DFT results

orthorhombic Au2PdSiSe4 (space group Ibam, orthorhombic) was studied in r2SCAN+rVV10, where its ρ equals 7.29 g/cm3 and its cohesive energy Ec equals 3.75 eV per atom.

Within DFT-r2SCAN, tetragonal CrTa4C4 (space group I4/m, tetragonal) is found to have a ρ of 12.66 g/cm3, a cohesive energy Ec of 7.88 eV per atom and a density of states at the Fermi level of 0.295 per eV per atom.

Within r2SCAN+D4, rhombohedral MoS2 is found to have a ρ of 4.89 g/cm3 and an energy relative to competing phases of -255 meV/atom. Experimentally, it has a density of 5.0098 g/cm³ (3R, single crystal).

Within DFT-r2SCAN, cubic SnY3LaSb3 (space group Pm-3m, cubic) is found to have a ρ of 5.87 g/cm3, an energy relative to competing phases of 91 meV/atom, a cohesive energy Ec of 4.60 eV per atom and a density of states at the Fermi level of 0.33 per eV per atom.